DFT results

- ordered ZnGe0.5Si0.5N2 (P21, No. 4): r²SCAN stiffness coefficient c44 106 GPa, stiffness coefficient c55 119 GPa, stiffness coefficient c66 93.1 GPa, stiffness coefficient c15 -0.9 GPa, stiffness coefficient c25 -2.9 GPa, stiffness coefficient c35 -1.1 GPa